monoclinic Pb4STe3 (100) surface in C2/m, 14.5 Å film
functional: r2SCAN meta-GGA
surface energy γ: 0.38 J/m^2

Mg2LaInSi in I4mm, (100) surface, 8.8 Å film
functional: PET-OMAD-S (machine-learned potential)
surface energy γ: 0.89 J/m^2

MgScCuZn in F-43m, (110) surface, 4.5 Å film
functional: PET-OMat-S (machine-learned potential)
surface energy γ: 1.13 J/m^2

cubic Ni6BSn2 (111) surface in Fm-3m, 8.7 Å film
functional: MACE-MPA-0 (machine-learned potential)
surface energy γ: 1.32 J/m^2

rhombohedral lutetium(III) telluride (11-20) surface in R-3, 14.6 Å film
functional: r2SCAN meta-GGA
surface energy γ: 0.58 J/m^2

trigonal Y2ZrRh3 (10-10) surface in P-3m1, 4.1 Å film
functional: r2SCAN+SOC
remark: doubtful: it includes the strain energy of another functional's geometry
surface energy γ: 1.53 J/m^2

W3Cr2 in P4/mmm, (101) surface, 11.9 Å film
functional: GGA-PBEsol
surface energy γ: 3.90 J/m^2

trigonal Ni2CuIn2 (10-10) surface in P-3m1, 7.1 Å film
functional: r2SCAN meta-GGA
surface energy γ: 1.57 J/m^2

orthorhombic GaAl2As3 (100) surface in Pmn21, 6.0 Å film
functional: r2SCAN meta-GGA
surface energy γ: 0.86 J/m^2

MgSc2N in P63/mmc, (10-10) surface, 11.1 Å film
functional: r2SCAN+rVV10
surface energy γ: 1.61 J/m^2

tetragonal LaAgF4 (101) surface in P4/mmm, 6.6 Å film
functional: r2SCAN+D3(BJ)
surface energy γ: 0.53 J/m^2

trigonal Rh2Ga2Ge (10-10) surface in P-3m1, 7.2 Å film
functional: MACE-MPA-0 (machine-learned potential)
surface energy γ: 1.30 J/m^2

monoclinic Ta6Ru5Rh (100) surface in C2/m, 18.7 Å film
functional: r2SCAN+SOC
remark: doubtful: it includes the strain energy of another functional's geometry
surface energy γ: 3.01 J/m^2

tetragonal Nb6NiCu (100) surface in I4/mmm, 11.6 Å film
functional: SevenNet-l3i5 (machine-learned potential)
surface energy γ: 1.75 J/m^2

cubic uranium trialuminide (111) surface in Pm-3m, 12.2 Å film
functional: MS-PBEl
remark: not the ground state; doubtful: it includes the strain energy of another functional's geometry
surface energy γ: 1.64 J/m^2

LaYBi in P4/nmm, (100) surface, 4.6 Å film
functional: r2SCAN+SOC
remark: doubtful: it includes the strain energy of another functional's geometry
surface energy γ: 0.89 J/m^2

trigonal LaCu2InO4 (11-20) surface in P-3m1, 5.4 Å film
functional: HSE06 hybrid DFT
surface energy γ: 0.69 J/m^2

LiPoO2Br in P21/m, (001) surface, 21.5 Å film
functional: HSE06 hybrid DFT
surface energy γ: 0.78 J/m^2

tetragonal Fr4OCl2 (100) surface in I4/mmm, 8.7 Å film
functional: r2SCAN meta-GGA
surface energy γ: 0.12 J/m^2

hexagonal BaPdO3 (10-10) surface in P63mc, 4.9 Å film
functional: MACE-MPA-0 (machine-learned potential)
surface energy γ: 0.49 J/m^2

monoclinic W4Mo2C3 (010) surface in Cm, 4.5 Å film
functional: r2SCAN meta-GGA
surface energy γ: 3.24 J/m^2

tetragonal Cu2InAlTe4 (100) surface in I-4, 9.1 Å film
functional: r2SCAN+D4
surface energy γ: 0.74 J/m^2

orthorhombic Mg2Cd3S3Se2 (100) surface in Imm2, 8.3 Å film
functional: GGA-PBEsol
surface energy γ: 0.46 J/m^2

orthorhombic ScPtIn2 (001) surface in Cmcm, 15.1 Å film
functional: HSE06 hybrid DFT
remark: doubtful: it includes the strain energy of another functional's geometry
surface energy γ: 1.29 J/m^2

tetragonal Mg2Sn5 (100) surface in P4/mbm, 15.6 Å film
functional: OFR2
remark: doubtful: it includes the strain energy of another functional's geometry
surface energy γ: 0.49 J/m^2

orthorhombic Sc2Ga3AlN6 (010) surface in Cmmm, 6.4 Å film
functional: TM
remark: doubtful: it includes the strain energy of another functional's geometry
surface energy γ: 1.06 J/m^2

orthorhombic ScIrGa (100) surface in Pnma, 6.3 Å film
functional: GGA-PBEsol
surface energy γ: 1.61 J/m^2

CsLiTlBi in R3m, (11-20) surface, 9.8 Å film
functional: PET-MAD-S 1.6 (machine-learned potential)
surface energy γ: 0.34 J/m^2

monoclinic CsHgBrI2 (110) surface in P21/m, 10.2 Å film
functional: MACE-MPA-0 (machine-learned potential)
surface energy γ: 0.03 J/m^2

Ta3Pt4 in I4/mmm, (110) surface, 11.9 Å film
functional: r2SCAN meta-GGA
surface energy γ: 1.98 J/m^2

NiCu4Al2 in Cm, (010) surface, 7.1 Å film
functional: EAM (force field)
surface energy γ: 1.47 J/m^2

monoclinic LiBaGaP2 (100) surface in C2/m, 5.4 Å film
functional: DFT-LDA
remark: doubtful: it includes the strain energy of another functional's geometry
surface energy γ: 0.98 J/m^2